{"formula": "Ag3SF", "sg": "R3", "xc": "r2SCAN meta-GGA", "strongest infrared line [cm-1]": 226, "strongest infrared line's intensity [km/mol]": 535, "total infrared intensity [km/mol]": 748, "highest polar longitudinal frequency [cm-1]": 303}
{"formula": "Ba3LiSbO6", "sg": "R-3c", "xc": "r2SCAN meta-GGA", "mean phonon frequency (Li) [cm-1]": 229, "mean phonon frequency (Ba) [cm-1]": 109, "mean phonon frequency (Sb) [cm-1]": 234, "mean phonon frequency (O) [cm-1]": 357}